W2Mo2Si7Ge [I4mm], P = 4.5 GPa by AM05 => DOS within ~0.4 eV of EF 0.128 states/eV per atom
MgGdSc2Pt2 [C2/m] by r²SCAN => DOS within ~0.4 eV of EF 0.711 states/eV per atom, degree of spin polarisation around EF -1.86 %, frequency of the highest optical mode at Γ in the computed cell 302.9 1/cm, largest single-site spin moment (m_max) 7.219 μ_B
In2NSb [P3m1] by r2SCAN+SOC (remark: doubtful) => DOS within ~0.4 eV of EF 0.352 states/eV per atom
YC2 [Fmmm] by r²SCAN => DOS within ~0.4 eV of EF 0.254 states/eV per atom
TaNb5N6 [P-62m] by HSEsol => DOS within ~0.4 eV of EF 0.143 states/eV per atom
Pd3Pt5In4 [P-1] by r²SCAN => DOS within ~0.4 eV of EF 0.325 states/eV per atom, frequency of the highest optical mode at Γ in the computed cell 188.7 1/cm, energy relative to the composition-weighted average of Pd2In and Pt2In in their C2/m forms -22.49 meV/atom
SnGePb [P3m1] by GGA-PBEsol => DOS within ~0.4 eV of EF 0.334 states/eV per atom
BaPtSn [P-6m2] by HSE => DOS within ~0.4 eV of EF 0.698 states/eV per atom
SrTaO2 [C2/m] by PBEsol+U => DOS within ~0.4 eV of EF 0.492 states/eV per atom
Ta3NbV2N6 [P-6] by LDA => DOS within ~0.4 eV of EF 0.241 states/eV per atom
Ti2SO2 [C2] by r²SCAN => DOS within ~0.4 eV of EF 0.460 states/eV per atom, frequency of the highest optical mode at Γ in the computed cell 564.6 1/cm
La3As2 [C2/m] by GGA-PBEsol => DOS within ~0.4 eV of EF 0.884 states/eV per atom, frequency of the highest optical mode at Γ in the computed cell 177.3 1/cm
ZrOs [R-3m] by r²SCAN => DOS within ~0.4 eV of EF 0.192 states/eV per atom
Au6LiAgZn4 [I4/mmm] by r²SCAN => DOS within ~0.4 eV of EF 0.244 states/eV per atom, energy relative to the composition-weighted average of Au3AgZn2 and Au3LiZn2 in their P4/mmm forms -0.045 meV/atom
FrPtCl5F [Cm] by GGA-PBEsol => DOS within ~0.4 eV of EF 1.108 states/eV per atom, frequency of the highest optical mode at Γ in the computed cell 503.9 1/cm
VCr [C2/c] by HSEsol => DOS within ~0.4 eV of EF 0.542 states/eV per atom